{"compound": "BN", "space_group": "F-43m, cubic", "system": "Rh replacing B (Rh_B)", "method": "DFT-r2SCAN", "remark": "this charge state isn't settled", "QTAIM charge of the Rh atom with the defect in the 0 charge state [e]": 0.92}
{"compound": "rhombohedral MoS2", "system": "Rh replacing Mo (Rh_Mo)", "method": "r2SCAN+rVV10", "remark": "this charge state isn't settled", "QTAIM charge of the Rh atom with the defect in the +1 charge state [e]": 0.44, "QTAIM charge of the Rh atom with the defect in the 0 charge state [e]": 0.38, "QTAIM charge of the Rh atom with the defect in the -1 charge state [e]": 0.37}